Compound; Symmetry; Case; Method; Remark; Isotropic ⁶⁹Ga hyperfine coupling a [MHz]; Axial ⁶⁹Ga hyperfine coupling b (A∥ = a + 2b) [MHz]
GaN; -; (Fe_Ga + As_N) complex, charge 0, spin 5/2, about C3v symmetry, nucleus: Ga with 4 N at 1.93 to 1.97 Å, 2.89 Å from the atom with the most spin, mean of 3 alike; HSE06; the isotropic part lacks core polarization; 5.80; 0.79
β-Ga2O3; C2/m; S on O's site, charge +1, spin 1/2, on the O site with 3 Ga at a mean 1.91 Å, about C1 symmetry, nucleus: Ga with 5 O at 1.92 to 2.12 Å and 1 S at 2.32 Å, 2.32 Å from the atom with the most spin; HSE06; "this charge is never the stable one; the isotropic part lacks core polarization"; -36.6; -0.47